Simulation summary

We ran r²SCAN on Ba2CuAl (space group R3m, No. 160) and found that its volume is 40.1 Å³ per atom.
When BaN2 (space group I4/mmm) is calculated with r²SCAN, the resistivity from phonons at 300 K (in the basal plane) is 21.61 μΩ cm, the resistivity from phonons at 300 K (along c) is 10.10 μΩ cm, the electron-phonon coupling constant λ is 0.333 and the electrons' mean free path at 300 K is 7.786 nm.
We ran rVV10 on ZrNiCuAl (space group P63mc) and found that its volume is 15.4 Å³ per atom.
When Hf3SnO8 (space group I-42m, No. 121) (biaxially strained by +3.6% in the (001) plane) is calculated with r²SCAN, the lattice constant a is 5.248 Å, the lattice constant c is 10.29 Å, the density is 9.161 g/cm³, the mean distance to the nearest neighbour is 2.068 Å, the shortest distance from Hf to its first shell of neighbours is 2.105 Å and the strain normal to the (001) plane is -1.847 %.